First-principles data

crystal, space group, case, theory, result
Fe2Pt3Ni3, "F222, #22", "neutral Ni_{Pt} defect (next to 4 Fe, 4 Ni and 4 Pt), cell size N_atoms = 32", WC, density of states within about 0.4 eV of the Fermi level 0.900 states/eV per atom; spin polarisation near the Fermi level -56.01 %; net spin moment of the cell 38.4 μB; largest spin moment on one atom 3.082 μB
InSb2Te4, -, "neutral In vacancy in a sheet, 28-atom cell", HSE06, density of states within about 0.4 eV of the Fermi level 0.234 states/eV per atom
Ir5RhAl6, "Cmmm, #65", "neutral Rh_{Ir} defect (site 2 of 3), cell size N_atoms = 36", PBEsol, density of states within about 0.4 eV of the Fermi level 0.310 states/eV per atom
KV3Sb5, P6/mmm, "In substituting for Sb (3-fold site), 1 in 15", TM, density of states within about 0.4 eV of the Fermi level 0.591 states/eV per atom
RuPtNiAl3, "P4mm, #99", "neutral V_{Pt} defect, cell size N_atoms = 24", PBEsol, density of states within about 0.4 eV of the Fermi level 0.383 states/eV per atom
Ti3Nb13, "Amm2, #38", "Sn_{Nb} defect (site 3 of 7), 1 out of 26", r²SCAN+SOC, density of states within about 0.4 eV of the Fermi level 1.322 states/eV per atom
CoSi, "C2/m, #12", -, r²SCAN+rVV10, density of states within about 0.4 eV of the Fermi level 0.510 states/eV per atom
ScNb2Si2, "P4/mbm, #127", "neutral V_{Nb} defect, cell size N_atoms = 30", LDA, density of states within about 0.4 eV of the Fermi level 0.605 states/eV per atom
YCuSi, P63/mmc, "neutral Cu vacancy, 24-atom cell", r²SCAN+D3(BJ)-ATM, density of states within about 0.4 eV of the Fermi level 0.369 states/eV per atom
TiTa2AlC2, "P6_3/mmc, #194", "Si_{Al} defect, 1 out of 8", HISS, density of states within about 0.4 eV of the Fermi level 0.225 states/eV per atom
La6Sb3As2Te, "C2/m, #12", -, LDA, density of states within about 0.4 eV of the Fermi level 0.246 states/eV per atom
ZnB2CrO6, "R-3, #148", -, PBEsol, density of states within about 0.4 eV of the Fermi level 0.329 states/eV per atom; spin polarisation near the Fermi level 99.99 %; largest spin moment on one atom 1.828 μB